(100) YFe2GeP surface [I4mm], d_slab = 5.8 Å | hybrid DFT (HSE06) | mean density of states in a window of roughly ±0.2 eV centred on E_F: 0.324 states/eV per atom | spin polarisation in the vicinity of the Fermi level: 27.15 % | largest on-site spin moment: 2.811 μ_B